{"formula": "Fe2ScF9", "sg": "P-3m1", "xc": "the RPA on the spins' coupling (on r²SCAN+U's orbitals)", "E_AFM − EFM (RPA) [meV per magnetic atom]": -54, "exchange coupling J through a single anion (RPA) [meV]": -18.1}
{"formula": "Ti4Mn4Al", "sg": "R-3", "xc": "DFT (PBEsol)", "shear elastic modulus [GPa]": 64, "Young's modulus of elasticity [GPa]": 171}
{"formula": "Bi2B9S9", "sg": "P-3m1", "xc": "r²SCAN+rVV10", "bulk modulus B0 [GPa]": 44}
{"formula": "Al5N4", "sg": "P63mc", "xc": "r2SCAN meta-GGA", "formation energy [eV per atom]": -1.3}
{"formula": "ZrMoGa3", "sg": "Cmmm", "xc": "r2SCAN meta-GGA", "cell volume per atom [A^3/atom]": 17}
{"formula": "Mo2CoAs3", "sg": "R-3m", "xc": "r²SCAN+rVV10", "calculated bandgap energy [eV]": 0.0}
{"formula": "TbTiVN4", "sg": "P212121", "xc": "r2SCAN meta-GGA", "cell volume per atom [A^3/atom]": 13}
{"formula": "AgHg2FeTe4", "sg": "I-42m", "xc": "r²SCAN+rVV10", "magnetic moment [μB per atom]": 0.0}
{"formula": "MgFeGa", "sg": "Cmcm", "xc": "r2SCAN meta-GGA", "formation energy [eV per atom]": -0.1}
{"formula": "BaMn3FeF11", "sg": "C2", "xc": "r2SCAN meta-GGA", "maximum local moment m_max [Bohr magnetons]": 4.23, "spontaneous magnetization [T]": 0.00, "energetic preference for ferromagnetism over the lowest-lying alternative ordering [meV per magnetic atom]": -73}
{"formula": "AlTiMo3N6", "sg": "P6322", "xc": "anisotropic Eliashberg theory in PBEsol", "Tc obtained by solving the anisotropic Eliashberg equations [K]": 10.8}
{"formula": "Nb3Fe3B", "sg": "Fd-3m", "xc": "r2SCAN meta-GGA", "crystal density [g cm⁻³]": 7.75, "decomposition energy (negative if stable) [meV/atom]": 116, "atomization energy per atom [eV per atom]": 5.80, "D(EF) [per eV per atom]": 0.76}